Calculated properties

rev-vdW-DF2 with spin-orbit coupling predicts that 6-layer MoSe₂ with AbA BcB CaC AbA BcB CaC stacking (stacking listed bottom to top, anions in uppercase) (remark: not checked against measurements) has a V_2 − V_1 (mean electrostatic potential at each layer's atoms, layers numbered from the bottom) of -43.8 mV, a V_3 − V_2 (mean electrostatic potential at each layer's atoms, layers numbered from the bottom) of -54.9 mV, a V_4 − V_3 (mean electrostatic potential at each layer's atoms, layers numbered from the bottom) of -54.8 mV, a V_5 − V_4 (mean electrostatic potential at each layer's atoms, layers numbered from the bottom) of -54.8 mV and a V_6 − V_5 (mean electrostatic potential at each layer's atoms, layers numbered from the bottom) of -63.3 mV.

rev-vdW-DF2 with spin-orbit coupling gives a bilayer of H-WSTe (Te-W-S from the bottom) on WSe2 in AbA CbC stacking (sites lettered from the bottom, anions in capitals, strained to a common lattice) (remark: not checked against measurements) an E_VBM − E_vac (top-side vacuum, k at 0.06 of Γ→K) of -5.951 eV, a share of the VBM partial charge density in layer 1 from the bottom of 2 %, a share of the VBM partial charge density in layer 2 from the bottom of 98 %, a conduction band minimum at K relative to the top vacuum level of -5.148 eV, a layer-resolved CBM weight (layer 1, numbered bottom to top) of 100 % and a layer-resolved CBM weight (layer 2, numbered bottom to top) of 0.00 %.

transition-state theory on HSE06-D3(BJ)//r²SCAN+rVV10 with a ωB97M-V cluster correction gives the reaction O-SiH2I* + NH2 → O-SiHI* + NH3 (hydrogen abstraction by a radical; following O-H* + SiH2I2 → O-SiH2I* + HI; the grafted Si is bonded to one O of the surface) on α-cristobalite SiO₂(101) at a hydroxyl coverage of 4.9 nm⁻² (one OH per silanol Si) (1.63 nm² surface cell) (remark: not checked against measurements; depends by tenths of an eV on whether the radical is hydrogen-bonded; depends on whether the radical takes a hydrogen bond) a log10 of the number of barrier crossings per second per free site from the gas at 1 Torr and 300 °C of 4.8, a log10 of the number of barrier crossings per second per free site from the gas at 1 Torr and 400 °C of 4.4, a log10 k for the surface reaction of the adsorbed reactant (k in s⁻¹, 100 °C) of 8.8, a log10 k for the surface reaction of the adsorbed reactant (k in s⁻¹, 200 °C) of 9.4, a log10 k for the surface reaction of the adsorbed reactant (k in s⁻¹, 300 °C) of 9.8 and a log10 k for the surface reaction of the adsorbed reactant (k in s⁻¹, 400 °C) of 10.1.

RPBE on r²SCAN+rVV10 geometries predicts that an MFM capacitor at V = 0 (film: Pca21 Hf₀.₅Zr₀.₅O₂ (001), both electrodes: TiN (111) with Ti termination) (8 cation layers, ordered alloy, rock-salt TiN strained to match the film, abrupt interfaces, single domain, polarization referenced to cubic fluorite) (remark: the same calculation in r2SCAN+rVV10 missed its lab check; includes any change in the interface's bonding) has a ΔφBn on switching P from pointing toward the electrode to pointing away from it of 0.30 eV.

transition-state theory on ωB97M-V//r²SCAN+rVV10 gives H2 adsorbed on a full inhibitor layer of acetic acid (bound by AcOH + OH* → C2H3O2* + H2O; 4.1 per nm²) on amorphous TiO₂ surface bearing 4.1 OH groups per nm² (1.46 nm² surface unit cell) (remark: r2SCAN+rVV10 missed its lab check on layers' densities and losses; one patch of a glass that a learned potential made) a base-10 logarithm of the rate constant for desorption of the intact molecule in s⁻¹ at 150 °C of 12.9, a base-10 logarithm of the rate constant for desorption of the intact molecule in s⁻¹ at 250 °C of 12.9, a base-10 logarithm of the rate constant for desorption of the intact molecule in s⁻¹ at 350 °C of 12.9 and a base-10 logarithm of the rate constant for desorption of the intact molecule in s⁻¹ at 450 °C of 12.9.

r²SCAN gives B20 CoSi(001)/TiN(111) CSL heterointerface (Ti-terminated TiN) with interstitial O (area per solute 1.15 nm², supercell with 6:15 surface cells, rotation angle 0°, in-plane strains in TiN of 1.5% and -2.4%) (remark: not checked against measurements; an idealized interface, with no sites tried inside the TiN; may not be fully relaxed; the host has moments that may be an artifact; the interface was relaxed in a higher electronic state; the conductor would break within itself first) a bulk-to-free-surface segregation energy of an interstitial solute, bulk CoSi to CoSi fracture surface (negative ⇒ segregation favoured) of -4.05 eV.

HSE06 on r²SCAN geometries predicts that a Zn atom (neighbours O at 1.88, 1.94, 2.05 and 2.06 Å; nearest metal Zn at 2.91 Å; 4.56 Å from the defect) at an O vacancy (charge +1; the missing O was bonded to 1 In and 2 Ga; nearest metals Ga at 1.7 Å, In at 2.2 Å, Ga at 2.5 Å, Zn at 3.0 Å and Ga at 3.5 Å) in low-density amorphous InGaZnO₄ (5.53 g/cm³) (remark: not checked against measurements; a learned potential made the glass; it may ionize in a larger cell; the isotropic part lacks core polarization; this form is never the stable one in HSE06) has an isotropic value of the ⁶⁷Zn hyperfine A tensor of 21.6 MHz, a smallest-magnitude principal component of the zinc-67 hyperfine interaction of 20.8 MHz, a ⁶⁷Zn hyperfine principal value (intermediate in magnitude) of 20.9 MHz and a largest-magnitude ⁶⁷Zn A-tensor principal component of 23.0 MHz.

GGA-PBEsol predicts that a single adatom of Cu on Ta(110) with one quarter of its top-layer sites taken by Sb (remark: the same calculation in r2SCAN+rVV10 missed its lab check on metal adatoms; probably depends on the cell's size; the added element's arrangement is assumed) has an energy of adsorption from the free atom (negative for stable adsorption) of -3.652 eV.

rev-vdW-DF2//r²SCAN+rVV10 gives the reaction I(g) → I(surface) on initially unpassivated RuAl(110) with iodine adsorbed to an areal density of 4.0 atoms/nm² (surface unit cell of 1.00 nm²) (remark: r2SCAN+rVV10 missed its lab check; r2SCAN+rVV10's magnetism here may be an artefact) a cumulative average reaction energy up to this coverage, starting from zero of -3.27 eV.

RPBE//rev-vdW-DF2 gives cyclo[CH₂CH₂CH₂CH₂CH₂]* → cyclo[CH₂CH₂CH₂CH₂CH]* + H* on Ru(10-15) (remark: not checked against measurements) a ΔEr (each adsorbed species calculated separately) of -0.39 eV.

a collision-limit estimate on PBE0-D3(BJ) predicts that the gas-phase reaction [Bi(OMe)3]2 → 2 Bi(OMe)3 (remark: not checked against measurements) has a log10(k∞,max/s⁻¹) at 200 °C of 10.5 and a log10(k∞,max/s⁻¹) at 300 °C of 12.1.

r²SCAN gives an O atom (bonded to 3 In and 1 Zn; 2.48 Å from the defect) at an O vacancy holding two H (charge 0; as two H on metals; the missing O was bonded to 4 In; nearest metals In at 2.1 Å, In at 2.1 Å, In at 2.3 Å, In at 2.5 Å and In at 3.5 Å) in amorphous oxide of In and Zn in the atomic ratio 1:1 (remark: not checked against measurements; a learned potential made the glass; includes a lasting rearrangement of the glass; with the core hole its sign may differ) an initial-state O 1s core-level binding energy shift relative to the O average in the defect-free film of -0.07 eV and an initial-state chemical shift of the O 1s XPS binding energy from the same atom's defect-free value of 0.44 eV.

RPBE//rev-vdW-DF2 predicts that the reaction NbBr* → Nb* + Br* on Si-terminated NbSi2(10-12) (remark: this method puts whole depositions too far uphill; the surface itself rearranges) has a ΔEr (each adsorbed species calculated separately) of 0.98 eV.

transition-state theory with Eckart tunneling on r²SCAN-D4//ωB97X-D3(BJ) gives the gas-phase addition Ta((CH3)3CN)(N(CH3)2)3 + H2 → TaH((CH3)3CNH)(N(CH3)2)3 (remark: not checked against measurements; may be far slower at low pressure) a log10 k_HPL at 100 °C (k in cm³/molecule/s) of -25.2, a log10 k_HPL at 200 °C (k in cm³/molecule/s) of -22.5, a log10 k_HPL at 300 °C (k in cm³/molecule/s) of -20.7 and a log10 k_HPL at 400 °C (k in cm³/molecule/s) of -19.3.

r²SCAN gives an O atom (bonded to 1 In and 2 Ga at 1.83 to 2.12 Å) in amorphous In-Ga-Zn oxide (In:Ga:Zn = 3:2:1) (defect-free, quenched sample 1) (remark: such values missed their lab check; a learned potential made the glass) a nuclear quadrupole coupling constant C_Q of ¹⁷O of 3.39 MHz and an EFG tensor asymmetry of 0.25.

r²SCAN gives Si3N4 (space group P63/m) (β-Si3N4-type structure, in biaxial tension in (0001), equal strains in the plane, free along its normal) a mean in-plane true stress σ∥ (biaxial ε = 12%) of 45.1 GPa, a mean in-plane true stress σ∥ (biaxial ε = 12.8%) of 45.4 GPa, a mean in-plane true stress σ∥ (biaxial ε = 14%) of 44.9 GPa and a mean in-plane true stress σ∥ (biaxial ε = 16%) of 33.8 GPa.

r²SCAN gives an adsorbed Si atom on C49 HfSi₂(021) with Si termination (surface reconstruction not considered) (remark: not checked against measurements; another, rearranged cut of this plane is lower; this ideal face wouldn't be stable in equilibrium) an effective energy of formation at 300 °C with respect to the bulk stoichiometric crystal of -0.46 eV.

HSE06-D3(BJ)//r²SCAN+rVV10 gives pyridine adsorbed on amorphous MoO3 with 4.1 OH per nm² (a model of molybdenum's native oxide) (1.46 nm² cell) (remark: not checked against measurements; one patch of a glass that a learned potential made) an adsorption energy of the intact molecule, negative when bound of -0.96 eV.

PBE0-D3(BJ)//ωB97X-D3(BJ) gives the gas-phase dissociative ionization e⁻ + ZnEt(nBu) → ZnEt + nBu⁺ (rearranged) + 2 e⁻ (remark: not checked against measurements) a thermochemical reaction threshold ΔE(0 K) of 9.76 eV.

RPBE on r²SCAN geometries gives vacancy-assisted Ru migration in Mo (space group Im-3m) (occupying the Mo lattice site, associated with a missing Mo atom) (remark: the same calculation in r2SCAN missed its lab check on differences between solutes) a diffusion activation energy at the equilibrium vacancy concentration of 3.51 eV and a Q at fixed vacancy concentration of 0.72 eV.

HSE gives an O vacancy with added 2 H near the interface of amorphous SiO2 on amorphous InGaZnO4 (model 2) (0.5 Å into the amorphous InGaZnO4 from interface 1) (remark: one site in one model; shallow levels aren't counted; the passivant doesn't stay bonded at the defect; a nearby site is lower; a lower state of another sort isn't counted; includes a wider rearrangement of the stack) a stable charge state at the VBM of amorphous InGaZnO₄ of 4 e and a defect charge state with the Fermi level at the conduction band edge of amorphous InGaZnO₄ of 2 e.

scalar-relativistic r²SCAN gives the Ga–Ba pair (neutral atoms, isolated) (lowest-energy state found, zero impact parameter, as a function of c.m. collision energy) (remark: not checked against measurements) a minimum approach distance at an energy of 1000 eV of 0.659 angstrom and a minimum approach distance at an energy of 3000 eV of 0.4672 angstrom.

HSE predicts that a P-for-Al substitution (PAl) in AlN (charge -3, spin 1/2, about C1 symmetry, nucleus: N with 3 Al at 1.79 to 1.80 Å, 2.65 Å from the atom with the most spin) (remark: this charge is never the stable one) has an a_iso(¹⁴N) of 33.7 MHz, an axial part b of the ¹⁴N hyperfine interaction (A∥ = a_iso + 2b) of 6.76 MHz, an e²Qq/h (¹⁴N) of 0.19 MHz, an asymmetry parameter of the electric-field-gradient (EFG) tensor of 0.39, a spin density integrated over the atom's Voronoi cell of 0.139 electrons and a site-projected net spin of s character (PAW sphere) of 0.013 electrons.

ωB97X-D3(BJ) gives gaseous SiFCl2Br⁺ (doublet, cation of: bromodichlorofluorosilane) a Si–F interatomic distance of 1.552 angstrom, a shortest centre–ligand Si–Cl bond distance of 1.955 angstrom, a longest Si–Cl distance from the central atom to a ligand of 2.022 angstrom, a Si–Br interatomic distance of 2.275 angstrom, a narrowest Br–Si–Cl angle of 84 ° and a ∠(Br–Si–Cl)_max of 114 °.